Computed values

| formula | case | method | remark | electronic energy change from the isolated reactants to the product complex [kJ mol⁻¹] |
|---|---|---|---|---|
| wet-etch reaction in which aqueous OH⁻ breaks the Si-Si bond of silicon modeled as a Si(SiH<sub>3</sub>)<sub>2</sub>(OH)-SiH<sub>3</sub> cluster | explicit solvation by 6 further H2O, 1 mol dm⁻³ etchant, by an associative mechanism | ωB97M-V/SMD//B3LYP-D4 | this method missed its lab check | -159.5 |
| B(NH<sub>2</sub>)<sub>2</sub>–NHB(NH<sub>2</sub>)<sub>2</sub> cluster model of boron nitride with its B–N bond cleaved by acid hydrolysis with H<sub>3</sub>O⁺ in aqueous solution | explicit solvation by 3 further H2O, 1 mol dm⁻³ etchant, by an associative mechanism | ωB97M-V/SMD//B3LYP-D4 | this method missed its lab check | -118.7 |
| the aqueous cleavage of the Si-O bond of SiF3-OSi(OH)3 (a cluster model of SiO2) by OH⁻ | 2 further explicit waters, etchant at 1 mol/L, associative path | ωB97M-V/SMD//B3LYP-D4 | this method missed its lab check | -174.6 |
| the aqueous cleavage of the Ge-Ge bond of Ge(GeH3)(OH)F-GeH3 (a cluster model of germanium) by OH⁻ | 3 further explicit waters, etchant at 1 mol/L, associative path | ωB97M-V/SMD//B3LYP-D4 | this method missed its lab check | -93.8 |
| NH<sub>3</sub>-promoted aqueous Ge-Ge hydrolysis in germanium modeled as the Ge(GeH<sub>3</sub>)<sub>2</sub>(OH)-GeH<sub>3</sub> cluster | explicit solvation by 3 further H2O, 1 mol dm⁻³ etchant, by an associative mechanism | ωB97M-V/SMD//B3LYP-D4 | this method missed its lab check | -33.0 |
| the aqueous cleavage of the Si-C bond of SiF3-C(SiH3)3 (a cluster model of SiC or SiCO) by F⁻ | 3 further explicit waters, etchant at 1 mol/L, associative path | ωB97M-V/SMD//B3LYP-D4 | this method missed its lab check | -173.3 |
| aqueous Si-Si bond oxidation reaction Si(OH)<sub>3</sub>-SiH<sub>2</sub>OH + H<sub>2</sub>O<sub>2</sub> (cluster model of silicon) | 3 more waters included explicitly, 1 mol dm⁻³ etchant, oxidation proceeds stepwise | ωB97M-V/SMD//B3LYP-D4 | this method missed its lab check | -643.1 |